Calculations on a neutral Ti-on-Cu antisite defect (4-fold site) in Ti3Cu3S8 in R-3m, no. 166 (28-atom supercell) with PBEsol+DMFT yield a largest lasting moment of a d shell in the paramagnet of 0.157 μB and a largest instantaneous moment of a d shell of 1.472 μB.
Calculations on the (001) La2GaTe surface in Cmcm, no. 63 (4.4 Å thin film) with r2SCAN+SOC (remark: doubtful: it includes the strain energy of another functional's geometry) yield a surface energy of 0.79 J/m2.
Calculations on the (110) Sr3PbTe4 surface in P4/mmm, no. 123 (6.6 Å thin film) with DFT-LDA yield an ionization energy of 4.87 eV.
Calculations on a neutral Cu-on-Hf antisite in Cu2HfSe3 in P21/m (24-atom cell) with rVV10 (remark: doubtful) yield a net spin moment of the cell of 0.423 μB and a largest spin moment on one atom of 0.031 μB.
With r2SCAN meta-GGA, we obtain for the (11-20) MnPbTeO6 surface in P312, no. 149 (5.1 Å thin film) (remark: not the ground state; doubtful: the result may have an error that comes from the set-up or the analysis) a largest spin moment on one atom of 2.382 μB.
Calculations on the (11-20) Sr6Pt2Au surface in P-31m, no. 162 (11.1 Å thin film) with DFT (PBEsol) yield a surface energy of 0.64 J/m2.
With HSE06 hybrid DFT, we obtain for Ga at the Sb position in SnSb2Te4 in R-3m, no. 166 (1 out of 8) (remark: doubtful) a computed widest gap near the Fermi level of 0.248 eV.
With PET-OMat-S+D3(BJ) (machine-learned potential), we obtain for MgCd4SeTe4 in Cm an energy of formation of -0.48 eV/atom.
With HSE06 hybrid DFT, we obtain for the (10-10) Ca2PdAl3 surface in P63/mmc, no. 194 (4.8 Å thin film) a computed band gap of 0.00 eV.
With r2SCAN meta-GGA, we obtain for a neutral Ta monovacancy (12-fold site) in Ta7Ir in Pm-3, no. 200 (32-site supercell, μ_Ta at the Ta-rich limit) a defect formation energy of 3.39 eV.
Calculations on a neutral Hg monovacancy (site 1 of 2) in CdHg4ZnS6 in Cm, no. 8 (supercell size: 36 atoms, reference: pure elements) with r2SCAN meta-GGA yield a defect formation energy of 2.80 eV.
With HSE06 hybrid DFT, we obtain for a film with its surfaces parallel to the (001) planes of Mn2Zn5 (approximately 10 Å in thickness, {11-23}-oriented in the parent hexagonal frame, iron in place of the outermost manganese) a computed band gap of 0.00 eV.
Calculations on a neutral Bi monovacancy in BiSO in I4/mmm, no. 139 (supercell size: 30 atoms, reference: pure elements) with r2SCAN+D3(BJ) yield a defect formation energy of 3.60 eV.
Calculations on O at the N position (site 3 of 6) in Ta3Nb4CN6 in I4mm, no. 107 (16.7% O substitution) with HSE06 hybrid DFT yield a density of states within about 0.4 eV of the Fermi level of 0.323 states/eV per atom.
With r2SCAN meta-GGA, we obtain for a neutral O interstitial in BaSr3Pd in Pm-3m, no. 221 (35-atom supercell) a largest shift of a host atom of 0.478 Å.
Calculations on a film with its surfaces parallel to the (010) planes of Ge3O4 (thickness ≈ 12 Å, S substituted for the outermost O) with HSE06 hybrid DFT yield an electron affinity of 3.78 eV.
Calculations on Hg at the Ag position (next to 4 Ag and 8 Pd) in Pd4Ag3Cu in C2/m, no. 12 (1 out of 12) with r2SCAN+SOC yield a density of states within about 0.4 eV of the Fermi level of 0.514 states/eV per atom.
With EAM (force field), we obtain for the (11-20) Co4NiCu2 surface in R-3m, no. 166 (6.2 Å thin film) a surface energy of 2.07 J/m2.
With SevenNet-0 (machine-learned potential), we obtain for SrB2PtO6 in R-3, no. 148 an elastic constant C44 of 36.83 GPa and a Poisson's ratio (Hill average) of 0.325.
With r2SCAN+D3(BJ), we obtain for a neutral Se-on-Pt antisite (site 1 of 3) in Sn2Pt3SSe9 in P3m1 (45-atom cell, from the pure elements) a defect formation energy of 2.12 eV.
Calculations on Au at the Zr position (8-fold site) in Mn5Si3-type Zr5Si3 in P63/mcm, no. 193 (1 out of 20) with DFT (PBEsol) yield a substitution energy of 1.69 eV.
Calculations on the (10-10) surface of CaY2Ag6 in P6/mmm (14.0 Å film) with PET-OMat-S (machine-learned potential) yield a surface energy of 0.85 J/m2.
With r2SCAN meta-GGA, we obtain for the (100) MnAu2Ag6 surface in C2/m, no. 12 (11.7 Å thin film) a work function of 4.10 eV.
With r2SCAN meta-GGA, we obtain for PbZn3S4 in P-43m, no. 215 a computed widest gap near the Fermi level of 1.027 eV and a computed gap between filled and empty levels of 1.027 eV.
With DFT (PBEsol), we obtain for Pd5Pt3Si in Imm2, no. 44 a computed band gap of 0.00 eV.
Calculations on V substituting for Au in delta-AuSn in P63/mmc (1 in 16) with HSE06 hybrid DFT yield a substitution energy of 0.22 eV.
Calculations on Gd substituting for W in W in Im-3m (1 in 32) with DFT (PBEsol) yield a lattice constant a of 3.168 Å, a mean distance from the doped site to its 8 nearest neighbours of 2.797 Å and a change in volume per atom of 1.278 %.
With HSE06 hybrid DFT, we obtain for a neutral Ir monovacancy (site 1 of 2) in Ti3Nb3Ir2 in Pmm2, no. 25 (supercell size: 32 atoms, reference: pure elements) (remark: doubtful: it includes the strain energy of another functional's geometry) a defect formation energy of 5.54 eV.
Calculations on the (010) perovskite BiInO3 surface in Pna21, no. 33 (11.3 Å thin film) with r2SCAN+D3(BJ) yield an ionization energy of 5.80 eV.
With mBEEF, we obtain for a (100) film of Nb8V2Mo (about 8 Å thick (on the ordered crystal's own axes), with Ti for the outermost V) a work function of 3.60 eV.
With r2SCAN meta-GGA, we obtain for the (11-20) surface of PdNi in P3m1 (4.0 Å film) a density of states within about 0.2 eV of the Fermi level of 0.958 states/eV per atom, a spin polarisation near the Fermi level of -66.64 % and a largest spin moment on one atom of 1.031 μB.
With DFT-LDA, we obtain for the (100) La4Ag3Sn surface in I4/mmm, no. 139 (8.1 Å thin film) (remark: doubtful: it includes the strain energy of another functional's geometry) a surface energy of 0.90 J/m2.